Computed values

Task: estimate the r²SCAN result for Tl₃SbS₃ (R3m).
Answer: bulk modulus 18 GPa

Task: estimate the r²SCAN result for TiCrIr₂B₂ (P-62m).
Answer: bulk modulus 268 GPa

Task: estimate the r²SCAN result for VMoReB₆ (P3m1).
Answer: bulk modulus 312 GPa

Task: estimate the r²SCAN result for SiB₂P₂ (R3m) (ISPIN = 1).
Answer: bulk modulus 143 GPa

Q: What does r²SCAN give for NaAlP₂S₆ (Fdd2)?
A: The bulk modulus is 23 GPa.

Task: estimate the r²SCAN result for V₂Be₃As (P6₃/mmc).
Answer: bulk modulus 174 GPa

Task: estimate the r²SCAN result for NdZn (Pm-3m).
Answer: bulk modulus 57 GPa

Task: estimate the r²SCAN result for Li₄Sr₃Sb₄ (Immm).
Answer: bulk modulus 36 GPa

Q: What does GGA-PBE give for Er3Mo2B10 (P2/m)?
A: The bulk modulus is 204 GPa.

Task: estimate the r²SCAN result for Gd2Ni17 (R-3m).
Answer: bulk modulus 172 GPa

Task: estimate the r²SCAN result for BaB6 (Pm-3m).
Answer: bulk modulus 150 GPa

Task: estimate the r²SCAN+rVV10 result for Ag2SnSe3 (Cmc21).
Answer: bulk modulus 49 GPa

Task: estimate the r²SCAN result for MoNiAs (P-62m).
Answer: bulk modulus 224 GPa

Q: What does r²SCAN give for ReOs₉ (R3m)?
A: The bulk modulus is 426 GPa.

Q: What does r²SCAN give for RePt (P4/mmm)?
A: The bulk modulus is 346 GPa.

Task: estimate the GGA-PBE result for TiNb₃S₆ (P6₃22).
Answer: bulk modulus 91 GPa

Task: estimate the r²SCAN result for LiLu3Au2In3 (P-62m).
Answer: bulk modulus 80 GPa

Q: What does r²SCAN+rVV10 give for SrOs₂As₂ (I4/mmm)?
A: The bulk modulus is 92 GPa.

Task: estimate the r²SCAN+rVV10 result for LiYF₄ (I4₁/a).
Answer: bulk modulus 91 GPa
In the lab, it shows a bulk modulus of 81 GPa.

Task: estimate the r²SCAN result for Be4CoS5 (I-4).
Answer: bulk modulus 93 GPa

Q: What does r²SCAN give for RhPtBi₃Sb (C2/m)?
A: The bulk modulus is 43 GPa.

Task: estimate the r²SCAN result for RbBaAuO₂ (Cmmm).
Answer: bulk modulus 54 GPa

Task: estimate the r²SCAN result for Cu₃Au₃Ge (R-3m).
Answer: bulk modulus 135 GPa

Task: estimate the r²SCAN+rVV10 result for RhPtAg₂Cd₄ (P4/mmm).
Answer: bulk modulus 119 GPa

Q: What does GGA-PBE give for Na₂ZnS₂ (Ibam)?
A: The bulk modulus is 32 GPa.

Task: estimate the r²SCAN result for NaGaH4 (Ama2).
Answer: bulk modulus 13 GPa

Q: What does r²SCAN give for YIn2 (Imma)?
A: The bulk modulus is 63 GPa.

Q: What does r²SCAN give for AgAuCd₂ (Fm-3m)?
A: The bulk modulus is 99 GPa.

Q: What does r²SCAN give for ScOsPdAl (F-43m)?
A: The bulk modulus is 177 GPa.

Task: estimate the r²SCAN+rVV10 result for orthorhombic ZnSiN₂.
Answer: bulk modulus 218 GPa

Q: What does r²SCAN+U give for FeGeO₃(OH) (Pm)?
A: The bulk modulus is 178 GPa.

Q: What does r²SCAN give for GdTiTaO6 (P312)?
A: The bulk modulus is 164 GPa.